DFT results

compound	symmetry	functional	result
TaVO4	I4_1md	DFT (r2SCAN)	magnetisation 0.35 T; lead of parallel spins over the best other order 10 meV per magnetic atom
Zn3BeS4	I-42m	r2SCAN, of the electrons alone, at long wavelengths	birefringence 0.007; refractive index 2.308